First-principles data

SiH2I2 on the clean rutile TiO2(110) surface, coverage 0.87 per nm², intact | r2SCAN+rVV10 (remark: not checked against measurements; depends on the slab's thickness; at best metastable, as a reacted form is lower in r2SCAN+rVV10) | E_slab+ads − E_slab − E_ads,free: -0.90 eV
BN [F-43m, cubic], S_N–O_N complex, charge +1, spin 1/2, about Cs symmetry, nucleus: B with 3 N at 1.53 to 1.54 Å and 1 S at 1.78 Å, 2.66 Å from the atom with the most spin | HSE06 (remark: this charge is never the stable one; in a test radical the isotropic part was over 25% off the all-electron value) | A(¹¹B) principal value (smallest in magnitude): 23.3 MHz | intermediate-magnitude principal value of A(¹¹B): 24.1 MHz | ¹¹B principal hyperfine component Azz (largest in magnitude): 31.4 MHz | core-polarization correction to the ¹¹B Fermi-contact hyperfine coupling: -1.99 MHz